DFT results

the insertion channel of the gas-phase SiH2 + TiI4 reaction leading to Ti(SiH2I)I3 was studied in ωB97X-D3(BJ), where its Hirshfeld charge on Ti in the product equals 0.17 e and its Hirshfeld charge on Si in the product equals 0.12 e.
the gas-phase insertion TiCl4 + SiF2 → Ti(SiClF2)Cl3 was studied in ωB97X-D3(BJ), where its Hirshfeld charge on Ti in the product equals 0.36 e and its Hirshfeld charge on Si in the product equals 0.36 e.